Calculated properties

Compound & Functional & Remark & Result \\
\hline
TiO2(101) (P42/mnm)/orthorhombic LaGaO3(110) & r2SCAN+rVV10 & - & work of separation W_sep 1.93 J m-2; d_min (film–substrate) 1.88 Å; interfacial dipole energy 1.09 eV \\
Fm-3m SrF2(111) on P63/mmc MoS2(0001) & r2SCAN+rVV10 & - & work of separation W_sep 0.270 J m-2; d_min (film–substrate) 2.92 Å; interfacial dipole energy -0.0652 eV \\
cubic RbF(100)/cubic PbSe(100) & r2SCAN+rVV10 & - & work of separation W_sep 0.281 J m-2; d_min (film–substrate) 2.48 Å; interfacial dipole energy -1.29 eV \\
tetragonal InGaAs2(100) [zincblende (110)]/cubic InP(110) & r2SCAN+rVV10 & - & work of separation W_sep 1.64 J m-2; d_min (film–substrate) 2.37 Å; interfacial dipole energy 0.0937 eV \\
tetragonal CrO2(110)/hexagonal HfB2(10-11) & r2SCAN+rVV10 & - & work of separation W_sep 3.05 J m-2; d_min (film–substrate) 1.39 Å; contact potential 1.76 eV \\
Fm-3m Al(100) on Pnma CaTiO3(010) & r2SCAN+rVV10 & this method failed a lab check: work of separation & work of separation W_sep 1.51 J m-2 \\
Fm-3m KCl(110) on F-43m GaP(110) & r2SCAN+rVV10 & - & work of separation W_sep 0.297 J m-2; d_min (film–substrate) 2.31 Å; interfacial dipole energy -1.20 eV \\
Fm-3m CaF2(111) on P-3m1 Er2O2Se(0001) & r2SCAN+rVV10 & - & work of separation W_sep 1.66 J m-2; d_min (film–substrate) 2.25 Å; interfacial dipole energy -0.130 eV \\
tetragonal BaTiO3(100)/cubic ZnSe(100), coincidence cell 2 & r2SCAN+rVV10 & - & work of separation W_sep 1.12 J m-2; d_min (film–substrate) 1.92 Å; interfacial dipole energy -0.144 eV \\
P63mc PbI2(0001) [4H polytype] on Pnma PbCl2(001) & r2SCAN+rVV10 & - & work of separation W_sep 0.245 J m-2; d_min (film–substrate) 3.68 Å; interfacial dipole energy -0.214 eV \\
cubic NaCl(100)/tetragonal MgH2(110), coincidence cell 2 & r2SCAN+rVV10 & - & work of separation W_sep 0.295 J m-2; d_min (film–substrate) 2.23 Å; interfacial dipole energy -0.987 eV \\
rhombohedral CdCN2(01-12)/tetragonal Zr3GeO8(001) & r2SCAN+rVV10 & - & work of separation W_sep 0.941 J m-2; d_min (film–substrate) 2.17 Å; interfacial dipole energy -0.985 eV \\
monoclinic MgMoO4(110)/InSe(0001) (P63/mmc) & r2SCAN+rVV10 & - & work of separation W_sep 0.253 J m-2; d_min (film–substrate) 3.19 Å; interfacial dipole energy 0.0703 eV \\
rutile-type RuO2(100)/hexagonal MoTe2(0001) & r2SCAN+rVV10 & this method failed a lab check: work of separation & work of separation W_sep 0.400 J m-2 \\
cubic KBr(100)/monoclinic ZrO2(11-1) & r2SCAN+rVV10 & - & work of separation W_sep 0.417 J m-2; d_min (film–substrate) 2.61 Å; interfacial dipole energy -0.755 eV \\
monoclinic TaAs2(100)/orthorhombic Y3GaO6(110) & r2SCAN+rVV10 & this method failed a lab check: work of separation & work of separation W_sep 1.19 J m-2 \\